Simulation summary

PBEsol predicts that In2Se5 (I4/m) has a ΔHf of -0.33 eV per atom. PBEsol predicts that BiInS4Zn (Imma) has a ΔHf of -0.53 eV per atom. r²SCAN predicts that NbNi5 (Cmmm) has a ΔHf of -0.15 eV per atom. r²SCAN gives Ti6PtAu (Pm-3) a ΔHf of -0.55 eV per atom. r²SCAN gives PdPt5 (C2/m) a ΔHf of -0.02 eV per atom. PET-OMat-S (machine-learned potential) predicts that rubidium zinc chloride (I4/mmm) has a ΔHf of -1.76 eV per atom. HSE06 gives BaRaSr4S6 (C2/m) a ΔHf of -2.28 eV per atom. PET-OMAD-S (machine-learned potential) gives Ba2Pt (R-3m) a ΔHf of -0.54 eV per atom. PBEsol predicts that Ni4PdSr (P-6m2) has a ΔHf of -0.05 eV per atom. TM gives MgSi2 (R-3m) a ΔHf of -0.01 eV per atom. r²SCAN gives C2Hf3Sn2Zr (P3m1) a ΔHf of -0.88 eV per atom. PET-OMat-S (machine-learned potential) predicts that Br4Cl2Rb2Te (I4/m) has a ΔHf of -1.29 eV per atom. PBEsol predicts that AuCu3Ni2 (P4/mmm) has a ΔHf of 0.04 eV per atom. AM05 gives Ba3Sc2ZrS9 (P-3m1) (remark: doubtful: it includes the strain energy of another functional's geometry) a ΔHf of -1.68 eV per atom. PBEsol gives α-BaO8P2Zr a ΔHf of -2.91 eV per atom. PBEsol predicts that AgCl3Li2 (Immm) has a ΔHf of -1.29 eV per atom. r²SCAN gives Al2As3In3N2 (R3m) a ΔHf of -0.28 eV per atom. PBEsol gives Mo9Ta2Ti (Immm) a ΔHf of -0.12 eV per atom. HSE06 gives HfZr2N (C2) a ΔHf of -1.02 eV per atom. BEEF-vdW predicts that AgBaCdGe2 (I-4m2) has a ΔHf of -0.35 eV per atom. LDA predicts that C4NbTi4 (I4/m) has a ΔHf of -0.88 eV per atom. rSCAN gives C3PtSi3Sn (Pm) (remark: doubtful: it includes the strain energy of another functional's geometry) a ΔHf of 0.13 eV per atom. WC gives O6PbSe2 (P21/c) a ΔHf of -0.57 eV per atom. PBEsol gives Al2LaY (Amm2) a ΔHf of -0.35 eV per atom.